B₅C₃N₄ in R3̄m, neutral V_N defect, N-rich conditions
functional: r2SCAN meta-GGA
formation energy: 6.41 eV